Computed values

MnNa₂GeS₄ (I-4) by r2SCAN -> calculated min. direct gap 2.16 eV